Computed values

amorphous Ga-Zn oxide (Ga:Zn = 5:1), Ga atom (with a share of the trapped electrons; neighbours O at 1.85, 1.87 and 1.89 Å; nearest metal Ga at 2.39 Å; 3.36 Å from the defect) at interstitial H (charge -1; as a hydroxyl; nearest metals Ga at 2.3 Å, Ga at 2.5 Å, Ga at 2.6 Å, Zn at 2.7 Å and Ga at 2.9 Å) / HSE06 ΔSCF on r2SCAN geometries (remark: not checked against measurements; a learned potential made the glass; metals trap two of the electrons; without the cell's charged background, about 0.2 eV higher per unit of positive charge) / core-level Ga 2p binding-energy shift (relative to its element's mean in the defect-free film) -0.44 eV